Simulation summary

Crystal	Space group	Method	Remark	top zone-centre optical mode [cm⁻¹]
BaNd2ZnO5	I4/mcm	DFT (r2SCAN)	without LO-TO splitting	649